First-principles data

DFT-PBEsol predicts that the band of the C-H stretch of CH3 bonded to Al and Mo (the lower in wavenumber of 2 such; one mode per cell) at the reacting site after the step AlHMe2 → AlMe2* + H* on uncovered (110) face of molybdenum (1.1 nm² cell) (remark: such values missed their lab check in r2SCAN+rVV10; the product may have lower forms) has a harmonic wavenumber of 2562 cm-1.

DFT-HSE06 gives an O monovacancy next to an O monovacancy in HfZrO4 (Pc) (on the O site with 2 Hf + 2 Zr neighbours at a mean 2.19 Å and the O site with 2 Hf + 2 Zr neighbours at a mean 2.19 Å, net spin 1 μB at charge +1 and 0 μB at charge 0, in a metastable form at charge +1) (remark: such values missed their lab check) an emission width at 0 K (electron capture at charge +1) of 0.44 eV.

DFT-PBEsol gives orthorhombic antipolar HfO2 (space group No. 61, Pbca) containing strontium on 6.25% and tantalum on 12.5% of its cation sites (stress-free, one quasi-random Hf26Ta4Sr2O64 cell) (remark: not checked against measurements) an energy relative to the polar Pca21 phase of -13.5 meV per formula unit.

r2SCAN+rVV10 predicts that one Nb atom on free-standing monolayer 1H-MoSe2 with a vacancy of one Mo and three of its Se neighbours (cut from the upper face) (where it lands from below) has a Bader charge of Nb of 1.17 e, a Hirshfeld moment of Nb of 0.05 μB, a net spin moment of 1 μB, a shortest Nb-Se distance of 2.49 Å and a shortest Nb-Mo distance of 3.03 Å.

r2SCAN with semicore states predicts that an O atom (bonded to 1 In and 2 Ga at 1.82 to 2.32 Å) in a-In–Ga–Zn–O with cation ratio In:Ga:Zn = 1:2:1 (defect-free, quenched sample 7) (remark: such values missed their lab check; a learned potential made the glass) has a quadrupole coupling C_Q of ¹⁷O of 5.77 MHz.

HSE06 ΔSCF on HSE06+D3(BJ) geometries gives an O atom (bonded to 1 H at 0.99 Å and 3 Hf at 2.27 to 2.29 Å; bonded to the added H; 5.0 Å into the amorphous HfO2 from the interface) at interstitial H (charge +1; 5.4 Å into the amorphous HfO2 from the interface) in a stack of single-layer MoS2 with an amorphous HfO2 overlayer (remark: atoms' shifts narrowly missed their lab check; one small model of the interface) a core-level O 1s binding-energy shift (relative to the mean line inside the amorphous HfO2 without the defect) of 1.66 eV.

ωB97M-V/C-PCM//B3LYP-D4 predicts that the reaction CH3C(O)OOH + SiH2(NH2)(SiH3) → CH3COOH + SiH2(NH2)(OSiH3) in aqueous solution (undissociated molecules at 1 mol/L in pure water, no explicit solvent) (remark: checked against only a few measurements) has a Gibbs energy of reaction at 25 °C of -538.1 kJ/mol.

r2SCAN on r2SCAN+rVV10 geometries predicts that a surface O atom (bonded to Si, and to Sb of the adsorbate; 0.4 Å below the adsorbate-free surface's top heavy atom) beside the adsorbed product of the step O-Sb(OEt)2* + Te(SiMe3)2 → O-Sb(OEt)(Te(SiMe3))* + SiMe3(OEt) (earlier: Sb(OEt)3 binds at O-H and loses OEt as EtOH) on (101) surface of α-cristobalite SiO2 with a single-silanol density of 4.9 nm⁻² (coverage 0.61 per nm²) (remark: the product may have lower forms; less sure, as electrons probably drifted into a level that the hole pulls down) has a Bader charge of O (with the core hole, counting its charge) of -0.86 e.